Calculated properties

Compound, Symmetry, Functional, Calculated band gap [eV]
SrInSn₄, C2/m, hybrid DFT (HSE06), 0.00
ZrPtPdZn, Imm2, DFT (PBEsol), 0.00